Computed values

| Compound | Symmetry | System | Functional | Result | lab value |
|---|---|---|---|---|---|
| KBeNbO4 | P6_3, #173 | - | r2SCAN meta-GGA | volumetric mass density 3.13 g/cc; energy relative to competing phases 100 meV atom⁻¹; cohesive energy (E_coh) 5.94 eV atom⁻¹ | - |
| Nb4Os7Si6 | Im-3m, #229 | - | DFT (PBE) | volumetric mass density 12.29 g/cc; energy relative to competing phases 111 meV atom⁻¹; cohesive energy (E_coh) 7.10 eV atom⁻¹; total density of states (TDOS) at E_F 0.54 per eV per atom | - |
| TiVO3 | R3c, #161 | - | PBE+U | volumetric mass density 4.56 g/cc | - |
| LaSbSe | P4/nmm, #129 | - | r2SCAN+rVV10 | volumetric mass density 6.75 g/cc; energy relative to competing phases -120 meV atom⁻¹; cohesive energy (E_coh) 5.02 eV atom⁻¹; total density of states (TDOS) at E_F 0.08 per eV per atom | - |
| V2Ni3Si | P6_3/mmc, #194 | - | r2SCAN meta-GGA | volumetric mass density 7.26 g/cc; energy relative to competing phases -10 meV atom⁻¹; cohesive energy (E_coh) 5.09 eV atom⁻¹; total density of states (TDOS) at E_F 0.46 per eV per atom | - |
| ZrAl | R-3m, #166 | - | DFT (PBEsol) | volumetric mass density 5.26 g/cc; total density of states (TDOS) at E_F 0.47 per eV per atom | ZrAl (Cmcm): density 5.022 g/cm³ (X-ray density) |
| BaRh6Sb4 | I4mm | - | r2SCAN meta-GGA | volumetric mass density 9.16 g/cc; cohesive energy (E_coh) 4.46 eV atom⁻¹; total density of states (TDOS) at E_F 0.81 per eV per atom | - |
| Tl2MgSnSe4 | P4_2/mcm, #132 | - | r2SCAN+rVV10 | volumetric mass density 6.38 g/cc; energy relative to competing phases 41 meV atom⁻¹; cohesive energy (E_coh) 3.29 eV atom⁻¹ | - |
| HfNb2V6 | P-3m1, #164 | spin polarisation off | DFT (PBE) | volumetric mass density 7.94 g/cc; cohesive energy (E_coh) 5.87 eV atom⁻¹; total density of states (TDOS) at E_F 2.15 per eV per atom | - |
| LaAuIn | P6_3/mmc, #194 | spin polarisation off | DFT (PBE) | volumetric mass density 9.54 g/cc; cohesive energy (E_coh) 3.90 eV atom⁻¹; total density of states (TDOS) at E_F 0.72 per eV per atom | - |
| MgSiF6 | P312, #149 | - | r2SCAN meta-GGA | volumetric mass density 3.37 g/cc; energy relative to competing phases 32 meV atom⁻¹; cohesive energy (E_coh) 5.04 eV atom⁻¹ | - |
| Pb2BrClF2 | P2_1/m, #11 | - | r2SCAN meta-GGA | volumetric mass density 7.32 g/cc; energy relative to competing phases 4 meV atom⁻¹; cohesive energy (E_coh) 3.61 eV atom⁻¹ | - |
| Al2VO4(PO4) | P2_12_12, #18 | - | r2SCAN+U | volumetric mass density 2.23 g/cc; energy relative to competing phases 33 meV atom⁻¹ | - |
| La2MnVO6 | P2_1/c, #14 | - | r2SCAN meta-GGA | volumetric mass density 6.46 g/cc; energy relative to competing phases 18 meV atom⁻¹; cohesive energy (E_coh) 6.41 eV atom⁻¹ | - |
| LuMn4Si2 | Cmmm, #65 | - | r2SCAN meta-GGA | volumetric mass density 7.11 g/cc; energy relative to competing phases 36 meV atom⁻¹; cohesive energy (E_coh) 4.20 eV atom⁻¹; total density of states (TDOS) at E_F 0.33 per eV per atom | - |
| Ba2Ge | Fm-3m, #225 | - | DFT (PBE) | volumetric mass density 4.46 g/cc; energy relative to competing phases 46 meV atom⁻¹; cohesive energy (E_coh) 2.97 eV atom⁻¹; total density of states (TDOS) at E_F 0.22 per eV per atom | - |
| CaMnF5 | Immm, #71 | - | r2SCAN+U | volumetric mass density 3.03 g/cc; energy relative to competing phases 33 meV atom⁻¹ | - |
| MnGaGe | P4/nmm | - | r2SCAN meta-GGA | volumetric mass density 6.75 g/cc; energy relative to competing phases 41 meV atom⁻¹; cohesive energy (E_coh) 3.43 eV atom⁻¹; total density of states (TDOS) at E_F 0.43 per eV per atom | - |
| Ge5As2Te8 | P-3m1 | - | r2SCAN+rVV10 | volumetric mass density 6.33 g/cc; energy relative to competing phases 24 meV atom⁻¹; cohesive energy (E_coh) 3.11 eV atom⁻¹; total density of states (TDOS) at E_F 0.00 per eV per atom | density 6.2 g/cm³ (trigonal, direct measurement) |
| MgVH4 | R-3m, #166 | spin polarisation off | DFT (PBE) | volumetric mass density 3.06 g/cc; cohesive energy (E_coh) 2.79 eV atom⁻¹; total density of states (TDOS) at E_F 0.48 per eV per atom | - |
| CoOsBe4 | Imm2, #44 | - | r2SCAN meta-GGA | volumetric mass density 8.65 g/cc; energy relative to competing phases 44 meV atom⁻¹; cohesive energy (E_coh) 4.91 eV atom⁻¹; total density of states (TDOS) at E_F 0.24 per eV per atom | - |
| CsHoTe2 | R-3m | - | DFT (PBE) | volumetric mass density 5.78 g/cc; energy relative to competing phases -59 meV atom⁻¹ | - |
| C14 ZrCr2 | - | - | DFT (PBE) | volumetric mass density 7.13 g/cc; energy relative to competing phases 18 meV atom⁻¹; cohesive energy (E_coh) 4.83 eV atom⁻¹; total density of states (TDOS) at E_F 0.69 per eV per atom | ZrCr2 (phase not stated): density 6.8 g/cm³ |
| BiPtSe | R3m, #160 | - | r2SCAN+D4 | volumetric mass density 10.23 g/cc; energy relative to competing phases 121 meV atom⁻¹; total density of states (TDOS) at E_F 0.40 per eV per atom | - |
| tetragonal perovskite KCrF3 | - | - | r2SCAN+U+rVV10 | volumetric mass density 3.41 g/cc; energy relative to competing phases 48 meV atom⁻¹ | - |
| Cu3MgCoO6 | C2, #5 | - | r2SCAN meta-GGA | volumetric mass density 5.53 g/cc; energy relative to competing phases 114 meV atom⁻¹; cohesive energy (E_coh) 4.36 eV atom⁻¹ | - |
| CdZnTe2 | R3m, #160 | - | r2SCAN+rVV10 | volumetric mass density 5.74 g/cc; energy relative to competing phases 21 meV atom⁻¹; cohesive energy (E_coh) 2.51 eV atom⁻¹ | - |
| K2O3(ClO4) | Cmcm | - | r2SCAN meta-GGA | volumetric mass density 2.47 g/cc; energy relative to competing phases 63 meV atom⁻¹; cohesive energy (E_coh) 2.97 eV atom⁻¹ | - |
| TlCu3O2 | P-3m1, #164 | - | r2SCAN meta-GGA | volumetric mass density 7.33 g/cc; energy relative to competing phases 54 meV atom⁻¹; cohesive energy (E_coh) 3.75 eV atom⁻¹ | - |
| Li4Fe3O8 | P4132 | - | r2SCAN+U | volumetric mass density 3.86 g/cc; energy relative to competing phases 60 meV atom⁻¹ | - |
| Rb2NiMnBr6 | I4/m | - | r2SCAN+U+rVV10 | volumetric mass density 4.49 g/cc | - |
| YBeScO4 | Pnma, #62 | - | r2SCAN meta-GGA | volumetric mass density 4.08 g/cc; energy relative to competing phases 65 meV atom⁻¹; cohesive energy (E_coh) 6.88 eV atom⁻¹ | - |